First-principles data

At the r2SCAN with semicore states level, an O atom (bonded to 1 In, 1 Ga and 2 Zn at 1.87 to 2.18 Å) in non-crystalline InGaZnO$_{4}$ (defect-free, melt-quenched sample 5) (remark: such values missed their lab check; a learned potential made the glass) shows a ¹⁷O NMR quadrupolar coupling parameter C_Q of -1.77 MHz.

According to transition-state theory on HSE06-D3(BJ)//r2SCAN+rVV10, the reaction [C4H9S]* + MoCl5 → Cl* + [C4H9S]MoCl4 at a full inhibitor layer of butanethiol (bound by BuSH → C4H9S* + H*; 0.8 per nm²) on bare amorphous HfO2 (1.19 nm² cell, gas at 10 Pa) (remark: not checked against measurements; one patch of a glass that a learned potential made; with estimated vibrations) has an Arrhenius activation energy at 400 °C, relative to the adsorbed state of 1.37 eV, a log10(k/s⁻¹) from the adsorbed state at 400 °C of 3.0, a log10 of the reverse rate constant in s⁻¹ at 400 °C of 8.0, an E$_{a}$ for desorption of the gaseous product (Arrhenius, 400 °C) of 1.36 eV, a log10 k$_{des}$ (k$_{des}$ in s⁻¹) for the gaseous product at 400 °C of 8.4 and a log10 of the reaction probability per impingement at T = 400 °C of 0.0.

According to DFT (r2SCAN), the vacancy-hydrogen pair (V$_\text{O}$–H$_\text{i}$) in alpha-quartz silica (space group No. 154) (net charge -1 e) has a mean Bader charge per atom for 2 O atoms lying 3.1 Å from the defect center of -1.62 e, a q$_{Bader}$(Si) for one atom 3.1 Å from the defect center of 3.22 e, a q$_{Bader}$(Si) for one atom 3.2 Å from the defect center of 3.23 e, a q$_{Bader}$(O) for one atom 3.2 Å from the defect center of -1.62 e, a q$_{Bader}$(O) for one atom 3.3 Å from the defect center of -1.62 e and a q$_{Bader}$(O) for one atom 3.5 Å from the defect center of -1.62 e.

At the DFT (r2SCAN) level, Cu at the [1$\bar{2}$10](10$\bar{1}$2) STGB in hcp Ru (tilt axis [1$\bar{2}$10], boundary plane (10$\bar{1}$2)) (Γ = 1/0.69 atoms/nm²) (remark: not checked against measurements) shows an E$_{seg}$^FS (substitutional site in bulk Ru → as-cleaved surface site, negative = bound) of -0.79 eV.